First-principles data

With r2SCAN+SOC, we obtain for a Cu$_{\mathrm{Ag}}$ center in PtAg$_3$ (space group Pm$\bar{3}$m) (substituted fraction x = 1/24) a density of states within about 0.4 eV of the Fermi level of 0.341 states/eV per atom.
Calculations on a (101) slab of Y$_5$AgIn$_4$ (space group P4/mmm) (film thickness 10.5 Å) with DFT (r2SCAN) yield a surface energy of 1.25 J/m².
Calculations on a Va$_{\mathrm{Se}}^{0}$ center (next to 3 Ca, 2 Mn and 1 Sn) in Ca$_2$MnSnSe$_4$ (space group P2/m) (supercell of 32 atoms) with DFT-PBEsol (remark: doubtful: the moment doesn't fit the electron count, so bands are partly filled on this k-mesh) yield a net spin moment of the cell of 19.1 μB and a largest spin moment on one atom of 4.364 μB.
With vdW-DF3-opt2, we obtain for a Va$_{\mathrm{Pb}}^{0}$ center (site 2 of 3) in Pb$_5$Sn$_2$S$_7$ (space group P$\bar{1}$) (supercell of 28 atoms) a calculated widest gap near the Fermi level of 0.204 eV and a calculated gap between filled and empty levels of 0.000 eV.